Computed values

free-standing ZrO₂ slab (parent phase: monoclinic P21/c, orientation: (1̄11), cation layers: 5), 1 × (O → 2 Cl) per face per cell, cell area 44 Å² / r2SCAN+rVV10 (remark: not checked against measurements) / ⟨q_Bader⟩ of cations in cation layer 1 (surface layer = 1, average of both faces): 2.64 e / ⟨q_Bader⟩ of cations in cation layer 2 (surface layer = 1, average of both faces): 2.68 e / ⟨q_Bader⟩ of cations in cation layer 3 (surface layer = 1, average of both faces): 2.67 e
substrate-free film of 8 cation planes cut parallel to (100) from a halite-type ZnO crystal (Fm-3m), no adsorbates / r2SCAN+rVV10 (remark: not checked against measurements) / ⟨q_Bader⟩ of cations in cation layer 1 (surface layer = 1, average of both faces): 1.30 e / ⟨q_Bader⟩ of cations in cation layer 2 (surface layer = 1, average of both faces): 1.31 e / ⟨q_Bader⟩ of cations in cation layer 3 (surface layer = 1, average of both faces): 1.32 e / ⟨q_Bader⟩ of cations in cation layer 4 (surface layer = 1, average of both faces): 1.32 e
a free-standing (001) film of 4 cation layers cut from anatase (I41/amd) TiO2, bare / r2SCAN+rVV10 (remark: not checked against measurements) / ⟨q_Bader⟩ of cations in cation layer 1 (surface layer = 1, average of both faces): 2.28 e / ⟨q_Bader⟩ of cations in cation layer 2 (surface layer = 1, average of both faces): 2.36 e
free-standing Hf₀.₅Zr₀.₅O₂ slab (parent phase: monoclinic P21/c, orientation: (010), cation layers: 6), Hf and Zr occupying alternate planes, -1.5% equibiaxial strain, adsorbate-free / r2SCAN+rVV10 (remark: not checked against measurements) / average Bader charge on the cations of cation plane 1, counting from the surface of higher vacuum energy: 2.61 e / average Bader charge on the cations of cation plane 2, counting from the surface of higher vacuum energy: 2.65 e / average Bader charge on the cations of cation plane 3, counting from the surface of higher vacuum energy: 2.65 e / average Bader charge on the cations of cation plane 4, counting from the surface of higher vacuum energy: 2.65 e / average Bader charge on the cations of cation plane 5, counting from the surface of higher vacuum energy: 2.64 e / average Bader charge on the cations of cation plane 6, counting from the surface of higher vacuum energy: 2.61 e
a free-standing (100) film of 3 cation layers cut from θ (C2/m) Al2O3, indexed on a 11.8 × 2.9 × 5.6 Å cell, bare / r2SCAN+rVV10 (remark: not checked against measurements) / average Bader charge on the cations of cation plane 1, counting from the surface of higher vacuum energy: 2.49 e / average Bader charge on the cations of cation plane 2, counting from the surface of higher vacuum energy: 2.50 e / average Bader charge on the cations of cation plane 3, counting from the surface of higher vacuum energy: 2.50 e
T-phase (P42/nmc) HfO₂ (112) film with 7 layers of metal ions and vacuum on both sides, clean slab, indexed to a 3.6 × 3.6 × 5.2 Å bulk cell / r2SCAN+rVV10 (remark: not checked against measurements; the film left that phase as it relaxed, and what it became depends on the search) / average Bader charge on the cations of cation plane 1, counting from the surface of higher vacuum energy: 2.59 e / average Bader charge on the cations of cation plane 2, counting from the surface of higher vacuum energy: 2.63 e / average Bader charge on the cations of cation plane 3, counting from the surface of higher vacuum energy: 2.66 e / average Bader charge on the cations of cation plane 4, counting from the surface of higher vacuum energy: 2.66 e / average Bader charge on the cations of cation plane 5, counting from the surface of higher vacuum energy: 2.66 e / average Bader charge on the cations of cation plane 6, counting from the surface of higher vacuum energy: 2.62 e
(001)-oriented freestanding β-Ga₂O₃ (C2/m) film 8 cation layers thick, clean slab, indexed to a 12.2 × 3.0 × 5.8 Å bulk cell / r2SCAN+rVV10 (remark: not checked against measurements) / ⟨q_Bader⟩ of cations in cation layer 1 (surface layer = 1, average of both faces): 1.89 e / ⟨q_Bader⟩ of cations in cation layer 2 (surface layer = 1, average of both faces): 1.95 e / ⟨q_Bader⟩ of cations in cation layer 3 (surface layer = 1, average of both faces): 1.95 e / ⟨q_Bader⟩ of cations in cation layer 4 (surface layer = 1, average of both faces): 1.96 e
substrate-free SnO₂ film (tetragonal rutile, P42/mnm) with (110) orientation and 4 layers of cations, no adsorbates / r2SCAN+rVV10 (remark: not checked against measurements) / ⟨q_Bader⟩ of cations in cation layer 1 (surface layer = 1, average of both faces): 2.52 e / ⟨q_Bader⟩ of cations in cation layer 2 (surface layer = 1, average of both faces): 2.60 e